Simulation summary

We ran r2SCAN meta-GGA on a (10-10) film of TiV2 (about 13 Å thick, with Ta for the outermost V) and found that its electronic DOS in a window of about ±0.2 eV centered on the Fermi energy is 1.663 states/eV per atom. We ran r2SCAN meta-GGA on Lu₄Te₃S₄ in C2/m and found that its cell length a is 6.610 Å, its unit-cell edge length b is 13.64 Å, its cell parameter along the c axis is 6.604 Å, its ρ_calc is 6.951 g/cm³, its mean distance to the closest neighbouring atom is 2.707 Å and its β (conventional cell) is 103.7 °. We ran HISS on Ca substituting for Mg (next to 4 Mg and 12 Ni) in Mg3YNi8 in R3m (1 in 12) and found that its electronic DOS in a window of about ±0.4 eV centered on the Fermi energy is 0.519 states/eV per atom. When Ca₂CoNi₃As₄ in C222 is calculated with DFT (PBEsol), the electronic DOS in a window of about ±0.4 eV centered on the Fermi energy is 0.567 states/eV per atom, the spin polarisation of the electronic states near the Fermi level is -13.06 % and the maximum atom-resolved spin moment is 0.973 Bohr magnetons. When HfTi5C3 in C2/m is calculated with r²SCAN+SOC, the electronic DOS in a window of about ±0.4 eV centered on the Fermi energy is 0.605 states/eV per atom. When the (11-20) surface of TiW6 in R-3 (17.6 Å film) is calculated with optB88-vdW, the electronic DOS in a window of about ±0.2 eV centered on the Fermi energy is 0.661 states/eV per atom. When the (100) surface of Na2CdSnS4 in I-4 (9.7 Å film) is calculated with r2SCAN meta-GGA, the calculated E_g (direct) is 2.507 eV. When CaYO₄(010) surface in Cm (slab thickness = 7.5 Å) is calculated with DFT (PBEsol), the ionization potential is 5.03 eV. We ran HSE06 hybrid DFT on Ag₇Cu₂(010) surface in P1̄ (slab thickness = 9.6 Å) (remark: doubtful: it includes the strain energy of another functional's geometry) and found that its surface energy is 1.01 J m-2. We ran HSE06 hybrid DFT on Sn substituting for Al in La3Al2O7 in I4/mmm (1 in 8) and found that its ΔE_sub is 6.99 eV. We ran DFT (PBEsol) on Ca4Au3Bi in R-3m and found that its elastic Debye temperature θ_D is 178.7 K. We ran LDA+U on UV₂O₆ in P3̄1m and found that its maximum atom-resolved spin moment is 1.387 Bohr magnetons.